First-principles data

We ran HISS on a Ge vacancy near the interface of SiO2 on Si0.5Ge0.5(001) strained to Si (4.9 Å into the Si0.5Ge0.5 from interface 2, at a site bonded to 2 Ge + 2 Si) (remark: one site in one model; a nearby site is lower; a lower state of another sort isn't counted; the defect moves or rebonds away from this site; not converged with the cell's size; the same calculation in HSE06 missed its lab check) and found that its U_eff (q = -1) is 0.26 eV and its U_eff (q = -2) is 1.11 eV.
We ran RPBE on a stepped V(110) surface with a single Zr adatom at a close-packed step (remark: the same calculation in r2SCAN+rVV10 missed its lab check on barriers; the saddle is unconfirmed) and found that its Ed for hopping along the lower side of the step edge is 0.232 eV.
When aqueous OH⁻ etching of the Si-O bond of Si(OH)3-OH (no further explicit waters, etchant at 1 mol/L, associative path) is calculated with LC-ωPBE-D3(BJ)/SMD//B3LYP-D4 (remark: this method missed its lab check; with so few waters the separated reactants lie too high, so the etchant seems too reactive), the Gibbs free energy of the reactant complex relative to the separated reactants at 25 °C is -50.5 kJ mol⁻¹, the Gibbs free energy of the first transition state (Si-O bond formation) relative to the separated reactants at 25 °C is 8.9 kJ mol⁻¹, the free energy of the adduct intermediate relative to the isolated reactants at 25 °C is -33.0 kJ mol⁻¹, the G_rel(TS2) at 25 °C (Si–O bond rupture, isolated reactants = 0) is 7.9 kJ mol⁻¹ and the G(product complex) − G(separated reactants) at 25 °C is -51.3 kJ mol⁻¹.
We ran LAK on r²SCAN geometries on an O atom (bonded to 3 In and 1 Zn; 2.56 Å from the defect) at an O vacancy with one H 2.2 Å away (charge -1; as H on metal; the missing O was bonded to 4 In; the metals nearest to the vacant site are In at 1.8 Å, In at 2.0 Å, In at 2.4 Å, In at 2.6 Å and In at 3.7 Å) in non-crystalline In–Ga–Zn oxide with [In]:[Ga]:[Zn] = 3:1:1 (remark: such values missed their lab check; a learned potential made the glass; it may ionize in a larger cell; metals trap two of the electrons, and in HSE06 such forms are almost never as stable as charge +1) and found that its ¹⁷O quadrupolar coupling constant C_Q is 2.32 MHz.
We ran r²SCAN on HSE06 geometries on Ti on Hf's site next to Zr on Hf's site in HfO2 in Pca21 (charge +1, spin 1/2, about C1 symmetry, nucleus: Zr with 7 O at 2.01 to 2.51 Å, part of the defect, 4.68 Å from the atom with the most spin) (remark: not checked against measurements; a lower, rearranged state exists; the electron may be partly the host's own) and found that its CQ(⁹¹Zr) is -41.8 MHz.
When extra O atom at an interstitial site near the amorphous ZrO2/amorphous SiO2 interface (on the a-ZrO2 side, 0.8 Å from interface 1, bonds: 2 O at charge +2, 3 Zr at charge -2) is calculated with HSE06 (remark: one site in one model; the defect moves or rebonds away from this site; not converged with the cell's size; its depth differs with its charge; this method missed its lab check), the ε(+2/0) − E_VBM, a-ZrO2 is 1.33 eV, the (+2/0) charge transition level below the CBM of amorphous ZrO2 is 3.73 eV, the ε(+2/0) − E_VBM, a-SiO2 is 2.03 eV, the (+2/0) charge transition level below the CBM of amorphous SiO2 is 5.44 eV, the ε(0/-2) − E_VBM, a-ZrO2 is 1.71 eV and the (0/-2) charge transition level below the CBM of amorphous ZrO2 is 3.35 eV.
When a Zn atom (with a share of the trapped electrons; neighbours O at 1.92, 1.99 and 2.04 Å; nearest metal Zn at 2.51 Å; 1.68 Å from the defect) at an O vacancy (charge 0; the missing O was bonded to 1 In, 1 Ga and 2 Zn; nearest metals Zn at 1.7 Å, In at 1.7 Å, Zn at 1.8 Å, Ga at 2.4 Å and Ga at 3.6 Å) in non-crystalline In–Ga–Zn oxide with [In]:[Ga]:[Zn] = 1:4:1 is calculated with r2SCAN (remark: such values missed their lab check; a learned potential made the glass), the ⁶⁷Zn quadrupole coupling constant (C_Q) is 14.6 MHz and the asymmetry parameter of the nuclear quadrupole interaction is 0.75.
We ran transition-state theory with Eckart tunneling on r²SCAN-D4//ωB97X-D3(BJ) on the gas-phase ligand exchange MoH2Cp2 + Al(N(CH3)2)3 → MoH(N(CH3)2)Cp2 + AlH(N(CH3)2)2 (remark: not checked against measurements) and found that its log10 of the high-pressure-limit rate constant (cm³ molecule⁻¹ s⁻¹) at 100 °C is -30.0, its log10 of the high-pressure-limit rate constant (cm³ molecule⁻¹ s⁻¹) at 200 °C is -27.2, its log10 of the high-pressure-limit rate constant (cm³ molecule⁻¹ s⁻¹) at 300 °C is -25.3 and its log10 of the high-pressure-limit rate constant (cm³ molecule⁻¹ s⁻¹) at 400 °C is -24.0.
We ran PBEsol on HSE06 geometries on the C–N complex (C_{Ge}–N_{Ge}) in diamond-cubic Ge (at the measured lattice, charge 0, spin 1/2, about C3v symmetry, nucleus: Ge with 4 Ge at 2.45 Å, 7.51 Å from the atom with the most spin, mean of 3 alike) (remark: the isotropic part lacks core polarization) and found that its ⁷³Ge isotropic HF parameter a is -1.31 MHz and its ⁷³Ge anisotropic hf coupling A_aniso (A∥ = A_iso + 2A_aniso) is -0.48 MHz.
When an O atom (neighbours Ga at 1.86 Å (which has 4 O), Zn at 1.92 Å (4 O), In at 2.14 Å (6 O)) in non-crystalline In–Ga–Zn oxide with [In]:[Ga]:[Zn] = 2:1:1 (defect-free quenched configuration #6, spectral broadening 1 eV, measured ZnO peak used as the energy calibration standard) is calculated with r²SCAN with half a core hole (remark: not checked against measurements; a learned potential made the glass), the oxygen K-edge photoabsorption cross section at peak 1 of 3 is 0.75 Mb, the σ_peak (O K-edge, 2nd of 3 peaks) is 0.96 Mb and the absolute height of the 3rd of 3 oxygen K-edge absorption peaks is 1.09 Mb.
We ran rev-vdW-DF2 on CH3O on Al/Cu-terminated η2-CuAl(001) (axis setting b < c < a) (remark: this method missed its lab check) and found that its formation energy taking CH4(g), H2O(g) and H2(g) as reference states is -0.40 eV.
When one added atom of aluminum in Ni1 Si2 in No. 225 (in a Si site, the original Si pushed off it) is calculated with r2SCAN, the Al Bader charge is 2.19 e, the atomic magnetic moment of aluminum is 0 Bohr magnetons, the trace of the relaxation volume tensor is 19.0 Å³, the d_min(Al-Ni) is 2.37 angstrom and the d_min(Al-Si) is 2.57 angstrom.
We ran r²SCAN molecular dynamics on a lattice Mo atom given an initial recoil energy in Mo1 S2 (2H phase, CN = 6 (S), 150-atom supercell, T = 0 K, r2SCAN+rVV10 lattice parameters, v₀ ∥ [-1 0.73 0.27 -0.02], 55° from a bond axis, miss distance 0.8 Å to the Mo atom 3.1 Å ahead) (remark: not checked against measurements; from the kinematics of one head-on collision with a free atom) and found that its minimum incident Xe ion energy to transfer the threshold displacement energy (any surviving defect) is 42.0 eV and its E_min of electrons to transfer Ed (any surviving defect) is 936 keV.
When a bilayer of WSiGeN4 (N-Ge-N-W-N-Si-N from the bottom) on WSiGeN4 (N-Si-N-W-N-Ge-N from the bottom) in AbBcBbA BaAcAaB stacking (sites lettered from the bottom, anions in capitals) is calculated with HSE06 on r²SCAN+rVV10 geometries (remark: not checked against measurements), the calculated band gap is 2.1 eV.
When gaseous InMe(acac) (name: (acetylacetonato)(methyl)indium) is calculated with G0W0@ωB97X-D3(BJ)//ωB97X-D3(BJ) (remark: not checked against measurements), the binding energy of occupied level 13 counted down from the HOMO, degenerate levels counted once is 14.3 eV, the binding energy of occupied level 14 counted down from the HOMO, degenerate levels counted once is 14.7 eV, the binding energy of occupied level 15 counted down from the HOMO, degenerate levels counted once is 15.1 eV, the binding energy of occupied level 16 counted down from the HOMO, degenerate levels counted once is 16.2 eV, the binding energy of occupied level 17 counted down from the HOMO, degenerate levels counted once is 16.2 eV and the binding energy of occupied level 18 counted down from the HOMO, degenerate levels counted once is 17.8 eV.
We ran HSE06 on an O vacancy with added 2 F near the interface of orthorhombic Hf0.5Zr0.5O2(100) on amorphous Al2O3 (0.7 Å into the amorphous Al2O3 from interface 1) (remark: one site in one model; not checked against measurements) and found that its binding energy (positive if bound) relative to 2 separate atoms of interstitial F 4.5 Å into the amorphous Al2O3 (Fermi level at the CBM of orthorhombic Hf0.5Zr0.5O2) is 1.57 eV.
We ran r2SCAN on an In atom (bonded to 6 O; 3.84 Å from the defect) at interstitial H (charge -1; as H on metal; nearest metals Zn at 1.6 Å, In at 1.9 Å, Zn at 2.2 Å, In at 3.2 Å and In at 3.2 Å) in amorphous ternary oxide containing indium and zinc in a mole ratio of 1 to 1 (remark: such values missed their lab check, which had only other elements; a learned potential made the glass; usually not the lowest form at this charge) and found that its ¹¹⁵In nuclear quadrupole coupling constant (C_Q) is 79 MHz and its asymmetry parameter of the nuclear quadrupole interaction is 0.52.
We ran HSE06 on r²SCAN geometries on an O atom (bonded to 1 Ga and 2 Zn; 3.72 Å from the defect) at an O vacancy with one H 3.2 Å away (charge -1; as H on metal; the missing O was bonded to 3 In and 1 Ga; the metals nearest to the vacant site are Zn at 1.4 Å, In at 1.8 Å, In at 2.3 Å, Ga at 3.0 Å and Ga at 3.5 Å) in amorphous InGaZnO4 with a low mass density of 5.53 g cm⁻³ (remark: such values missed their lab check; a learned potential made the glass; metals trap two of the electrons, and in HSE06 such forms are almost never as stable as charge +1; includes a lasting rearrangement of the glass) and found that its ¹⁷O quadrupolar coupling constant C_Q is 5.48 MHz.
We ran LAK with a full core hole on r²SCAN geometries on an O atom (neighbours Zn at 1.92 Å (which has 4 O), In at 2.03 Å (5 O), In at 2.08 Å (6 O)) in amorphous In-Zn oxide (In:Zn = 1:2) (defect-free, quenched sample 2, 1 eV broadening, energy scale calibrated to ZnO's measured peak) (remark: such values missed their lab check; a learned potential made the glass) and found that its oxygen K-edge XAS onset (0.25 Mb cross-section threshold) is 531.32 eV, its O K-edge XAS intensity-weighted average energy (IWAE, 528–548 eV) is 538.46 eV, its energy position of peak 1 of 2 in the O K-edge X-ray absorption near-edge structure is 533.2 eV and its photon energy of O K-edge absorption peak 2 of 2 is 536.2 eV.
We ran HSE06 on interstitial O near the interface of SiO2 on Si(110) (4.8 Å into the amorphous SiO2 from interface 1, bonded to 2 Si at charge 0, bonded to 2 Si at charge -2) (remark: one site in one model; a metastable level; the defect moves or rebonds away from this site; its depth differs with its charge; this method missed its lab check) and found that its ε(0/-1) − E_VBM, Si is 0.87 eV, its EC − Et (0/-1, Si) is 0.26 eV, its ε(0/-1) − E_VBM, a-SiO2 is 4.46 eV and its (0/-1) charge transition level below the CBM of amorphous SiO2 is 3.01 eV.
When the S–S complex (S_{N}–S_{N}) in wurtzite AlN in No. 186 (charge -1, spin 1/2, about Cs symmetry, nucleus: Al with 4 N at 1.86 to 1.89 Å, 4.96 Å from the atom with the most spin, mean of 2 alike) is calculated with r²SCAN on HSE06 geometries, the ²⁷Al CQ is -1.75 MHz and the integrated spin magnetization in the atom's Voronoi volume is 0.010 electrons.
When interstitial O near the interface of HfO2/SiO2 on Si(001) (0.1 Å into the amorphous SiO2 from interface 2, the first interface of SiO2 with HfO2, bonded to 1 Hf + 1 O + 1 Si at charge 0, bonded to 1 Hf + 1 Si at charge -2) is calculated with HISS (remark: one site in one model; the defect moves or rebonds away from this site; its depth differs with its charge; the same calculation in HSE06 missed its lab check), the U_eff (q = -1) is -1.97 eV.
When P_{i} diffusion in N1 Ta1 in No. 189 (kick-out configuration with P in place of N at the energy minimum, transport along the fastest axis [001], 1 bar P2 atmosphere, hypothetical dilute solution with no compound forming) is calculated with r²SCAN+rVV10 + harmonic transition-state theory on rescaled r²SCAN geometries and vibrations (remark: not checked against measurements; the small cell strains the interstitial, raising its energy; the small cell strains the saddle, raising its energy; one saddle of the network is mostly a move of host atoms, with an assumed prefactor; a lower path may have been missed), the log10 permeability in atoms/(m·s) at 100 °C is -99.0, the log10 permeability in atoms/(m·s) at 400 °C is -47.4 and the log10 permeability in atoms/(m·s) at 800 °C is -23.5.
When C on O's site in rutile SnO2 in P42/mnm (charge +3, spin 1/2, about C1 symmetry, nucleus: Sn with 5 O at 2.00 to 2.04 Å, 2.81 Å from the atom with the most spin) is calculated with PBEsol on HSE06 geometries (remark: this charge is never the stable one; a lower, rearranged state exists; the isotropic part lacks core polarization), the isotropic component of the tin-119 hyperfine tensor is -839 MHz and the anisotropic ¹¹⁹Sn hyperfine coupling constant b (A∥ = a + 2b) is -40.3 MHz.